compound; case; method; E_def,surf [eV]; distortion energy of the adsorbate, E_dist,ads [eV]; interaction energy between the distorted adsorbate and distorted surface [eV]; change in nonlocal dispersion energy on adsorption [eV]; change in vibrational zero-point energy (ZPE) due to adsorption [eV]; maximum harmonic frequency of the adsorbate [1/cm]
HBr on fluorinated α-Al₂O₃(0001), terminal F density 5.1 nm⁻², bridging F density 5.1 nm⁻²; coverage 0.73 × 10¹⁴ cm⁻², molecular state; r2SCAN+rVV10; 0.58; 0.02; -1.00; -0.18; 0.06; 2224